| Formula | Symmetry | System | Method | Remark | Result |
|---|---|---|---|---|---|
| amorphous In-Ga oxide (In:Ga = 3:1) | - | In atom (neighbours O at 2.07, 2.11, 2.14 and 2.34 Å; H at 1.73 Å; nearest metal In at 3.45 Å; 1.73 Å from the defect) at interstitial H (charge -1; as H on metal; nearest metals In at 1.7 Å, In at 2.0 Å, In at 3.0 Å, In at 3.3 Å and In at 3.4 Å) | r2SCAN meta-GGA | such values missed their lab check, which had only other elements; a learned potential made the glass; usually not the lowest form at this charge | ¹¹⁵In quadrupolar coupling constant C_Q -241 MHz; ηQ 0.34 |
| boron nitride (BN) | F-43m | Cl at an interstitial site, N_defect = 1e20 cm^-3, charge state +1, free-carrier scattering omitted | PBEsol (partly with r2SCAN force constants) + T-matrix and Boltzmann transport | the same calculation in r2SCAN missed its lab check on dopants that give free carriers; the defect's scattering is probably a little low; may not be converged in the phonon mesh; from a small supercell, whose images affect the defect strongly; rough, as an atom is too loosely held to be harmonic; rough, as its distortion may be an artifact of one k-point | relative decrease in lattice thermal conductivity κL at 300 K 71 % |
| HfZrO4 | Pc | Al on Zr's site next to N on O's site, polar orthorhombic phase, Hf and Zr in alternate (001) planes, charge +3, at a 3-fold site of O, C1 symmetry | RPBE at r2SCAN's lattice | - | ⟨d(N–O)⟩ over 2 O neighbors of the defect N 1.361 Å; ⟨d(Al–O)⟩ over 3 O neighbors of the defect Al 1.833 Å |
| clean TiN(100) | - | intact adsorbed H2Se, surface concentration Γ = 0.86 nm⁻² | r2SCAN on r2SCAN+rVV10 geometries | - | Φ (with adsorbate) 2.50 eV |